| Formula | Symmetry | Case | Functional | Remark | Result |
|---|---|---|---|---|---|
| bare Mo(110) | - | band of the bend of NH bonded to three Mo (2 modes per cell) at the reacting site after the step NH2* → NH* + H* (earlier: NH2 is adsorbed alone), 1.1 nm² cell | r2SCAN+rVV10 | not checked against measurements; the product may have lower forms | infrared intensity (per cell, field normal to the surface) 0.4 km/mol |
| amorphous In-Ga mixed oxide with a molar In-to-Ga ratio of 1:2 | - | Ga atom (bonded to 4 O at 1.81 to 1.92 Å) (the higher in coupling of 2 such), pristine structure from quench run 6 | r2SCAN meta-GGA | such values missed their lab check; a learned potential made the glass | quadrupole coupling C_Q of ⁷¹Ga 19.9 MHz; field-gradient asymmetry η 0.83 |
| zinc oxide | - | Cd_Zn, minimum-energy configuration at every charge state | DD-r2SCAN | not checked against measurements | relaxation volume (charge 0) 7.3 Å³; slope of the formation energy with tensile biaxial strain in the (001) plane (charge 0) -78 meV/%; slope of the formation energy with tensile strain under uniaxial stress along [100] (charge 0) -21 meV/% |
| chlorinated monoclinic HfO2(-111), with 9.2 Cl per nm² | - | reaction Hf(NH2)3* + Cl* + NH3(g) → Hf(NH2)4* + HCl(g) at a top Hf atom (originally bonded to 4 O and 3 Cl), 1.31 nm² cell | HSE06-D3(BJ)//r2SCAN+rVV10 | not checked against measurements; includes the strain of a crowded layer; may include a rearrangement of the surface | reaction energy of the ligand's uptake 0.62 eV |
| aqueous equilibrium [As(HPO4)(OH)4]⁻ + H3PO4 ⇌ [As(H2PO4)2(OH)4]⁻ | - | ligand, in any protonation state: phosphate | ωB97M-V/C-PCM//B3LYP-D4 with no outer waters | not checked against measurements, and ωB97M-V/SMD's mean absolute error on binding constants is 9.3 log units | log10 of the equilibrium constant at 25 °C 4.5 |
| wurtzite Al0.67Sc0.33N(0001) capacitor with short-circuited Pt(111) electrodes | - | 8 cation planes thick, ordered alloy (minority cations in zigzag chains), epitaxially strained fcc Pt, ideally abrupt interfaces, single polar domain, Ti as the top electrode's first atomic plane, P up, toward the top interface | PBEsol on r2SCAN+rVV10 geometries | not checked against measurements; an electrode reconstructed | shift of the top interface's electron barrier from the unmodified interface's -1.28 eV |
| vacant Si site near the interface of SiO2 on 4H-SiC(1-100) | - | depth 0.2 Å on the 4H-SiC side of interface 2, 3C+1O coordination | HSE06 hybrid DFT | one site in one model; this method missed its lab check | effective correlation energy U (charge -3) 0.55 eV |
| amorphous In-Ga-Zn oxide (In:Ga:Zn = 2:1:3) | - | Zn atom (bonded to 3 O; to 4 O without the defect; 1.88 Å from the defect) at an O vacancy (charge 0; the missing O was bonded to 2 In, 1 Ga and 1 Zn; nearest metals In at 1.7 Å, Zn at 1.9 Å, Ga at 2.1 Å, In at 2.7 Å and Zn at 3.7 Å) | r2SCAN meta-GGA | not checked against measurements; a learned potential made the glass; with the core hole its sign may differ | initial-state Zn 1s binding-energy shift (relative to its element's mean in the defect-free film) 0.49 eV; initial-state Zn 1s binding-energy shift (relative to the same atom without the defect) 0.78 eV |
| β-ZrF4(100) surface | - | ligand transfer F* + SiHCl(CH3)2 → Cl* + SiHF(CH3)2, which hands Cl to a top Zr atom (originally bonded to 6 F), surface unit cell of 1.54 nm² | r2SCAN+rVV10 | not checked against measurements | energy of the most strongly bound state found (relative to the separated reactants) -1.27 eV; reaction energy (from the most strongly bound state found to the separated products) 1.13 eV |
| reaction Ru(PhEt)(chd)* → Ru(cyclo[C(CHCH3)CHCHCHCHCH])(chd)* + H* on Ru(0001) | - | PhEt: ethylbenzene, chd: 1,3-cyclohexadiene | harmonic transition-state theory on optB88-vdW//rev-vdW-DF2 | the same calculation in rev-vdW-DF2 missed its lab check on barriers; an adsorbate's ring lies on the surface, and has nearly left its metal | log10 of the backward rate constant in s⁻¹ (300 °C, per site at unit coverages) -11.6 |
| atomic H on mixed-terminated (Al/Ni) NiAl(110) pre-dosed with 8.5 H per nm² | - | 1.64 nm² surface supercell | rev-vdW-DF2 | this method missed its lab check on clean surfaces; the clean surface's cell may differ in width | change in adsorption energy from the clean surface (positive if weaker) 0.29 eV |
| 4H-silicon carbide | No. 186 | Mg_Si-F_C, 4H polytype, charge 0, spin 1/2, on the hexagonal site of C and the quasi-cubic site of Si, about C1 symmetry, nucleus: Si with 4 C at 1.87 to 1.90 Å, 3.11 Å from the atom with the most spin | DD-PBE0 on HSE06 geometries | this charge is never the stable one; the isotropic part lacks core polarization | isotropic ²⁹Si hyperfine coupling a -19.2 MHz; axial ²⁹Si hyperfine coupling b (A∥ = a + 2b) -1.07 MHz |